CsIr2As2 in I4/mmm / DFT-r2SCAN / states at the Fermi level per eV per atom of its element (Ir 5d): 0.25 / states at the Fermi level per eV per atom of its element (As 4s): 0.007 / states at the Fermi level per eV per atom of its element (As 4p): 0.26
Ge7 La3 Ru2 in Cmmm / DFT-r2SCAN / states at the Fermi level per eV per atom of its element (La 5d): 0.37 / states at the Fermi level per eV per atom of its element (La 4f): 0.090 / states at the Fermi level per eV per atom of its element (Ru 4d): 0.62 / states at the Fermi level per eV per atom of its element (Ge 4s): 0.041 / states at the Fermi level per eV per atom of its element (Ge 4p): 0.27
Ga2 In1 Mg1 in Pmmn / DFT-r2SCAN / states at the Fermi level per eV per atom of its element (In 5s): 0.14 / states at the Fermi level per eV per atom of its element (In 5p): 0.24 / states at the Fermi level per eV per atom of its element (Ga 4s): 0.11 / states at the Fermi level per eV per atom of its element (Ga 4p): 0.38
MgSi in P21/m / DFT-r2SCAN / states at the Fermi level per eV per atom of its element (Si 3p): 0.24
Mo1 Ni2 Pt5 in Pbam / DFT-r2SCAN / states at the Fermi level per eV per atom of its element (Mo 4d): 1.45 / states at the Fermi level per eV per atom of its element (Ni 3d): 1.03 / states at the Fermi level per eV per atom of its element (Pt 5d): 0.64
Ir1 Sr2 Zn2 in C2/m / DFT-r2SCAN / states at the Fermi level per eV per atom of its element (Sr 4d): 0.49 / states at the Fermi level per eV per atom of its element (Ir 5d): 0.37 / states at the Fermi level per eV per atom of its element (Zn 3d): 0.008
ScHf2InN in P4/mmm / DFT-r2SCAN / states at the Fermi level per eV per atom of its element (Sc 3d): 0.76 / states at the Fermi level per eV per atom of its element (Hf 5d): 0.93 / states at the Fermi level per eV per atom of its element (In 5s): 0.005 / states at the Fermi level per eV per atom of its element (In 5p): 0.088 / states at the Fermi level per eV per atom of its element (N 2p): 0.11
Mo2RuAl in Immm / DFT-r2SCAN / states at the Fermi level per eV per atom of its element (Mo 4d): 0.58 / states at the Fermi level per eV per atom of its element (Ru 4d): 0.40 / states at the Fermi level per eV per atom of its element (Al 3p): 0.075
CrPd5Cu2 in Pbam / DFT-r2SCAN / states at the Fermi level per eV per atom of its element (Cr 3d): 1.04 / states at the Fermi level per eV per atom of its element (Pd 4d): 0.43 / states at the Fermi level per eV per atom of its element (Cu 3d): 0.12
Pd2 Y1 Zn10 in Fmmm / DFT-r2SCAN / states at the Fermi level per eV per atom of its element (Y 4d): 1.40 / states at the Fermi level per eV per atom of its element (Pd 4d): 0.27 / states at the Fermi level per eV per atom of its element (Zn 3d): 0.010
TaRuSi in P-62m / DFT-r2SCAN / states at the Fermi level per eV per atom of its element (Ta 5d): 1.05 / states at the Fermi level per eV per atom of its element (Ru 4d): 0.80 / states at the Fermi level per eV per atom of its element (Si 3p): 0.17
Au7 Ca2 Sn2 in C2/m / DFT-r2SCAN / states at the Fermi level per eV per atom of its element (Ca 3d): 0.40 / states at the Fermi level per eV per atom of its element (Au 5d): 0.088 / states at the Fermi level per eV per atom of its element (Sn 5s): 0.062 / states at the Fermi level per eV per atom of its element (Sn 5p): 0.63
La2Ir2In3 in C2/m / DFT-r2SCAN / states at the Fermi level per eV per atom of its element (La 5d): 0.62 / states at the Fermi level per eV per atom of its element (La 4f): 0.086 / states at the Fermi level per eV per atom of its element (Ir 5d): 0.38 / states at the Fermi level per eV per atom of its element (In 5s): 0.048 / states at the Fermi level per eV per atom of its element (In 5p): 0.39
B7 Cr1 Hf3 in Cmcm / DFT-r2SCAN / states at the Fermi level per eV per atom of its element (Hf 5d): 0.25 / states at the Fermi level per eV per atom of its element (Cr 3d): 0.55 / states at the Fermi level per eV per atom of its element (B 2p): 0.046
Ag5 Mg3 in P4/mmm / DFT-r2SCAN / states at the Fermi level per eV per atom of its element (Ag 4d): 0.028
Mg3 Ni1 in Pnma / DFT-r2SCAN / states at the Fermi level per eV per atom of its element (Ni 3d): 0.43